{"formula": "baddeleyite (zirconium oxide)", "case": "Cl-H pair (Cl_O–H_i), charge +2, on the O site with 3 Zr at 2.05 to 2.16 Å, atom: Zr with 6 O at 2.04 to 2.27 Å and 1 Cl at 2.68 Å, 2.7 Å from the defect", "xc": "PBEsol ΔSCF on r²SCAN geometries", "remark": "such values missed their lab check, which had only other elements", "core-level Zr 3d binding-energy shift (relative to the perfect crystal) [eV]": 0.49}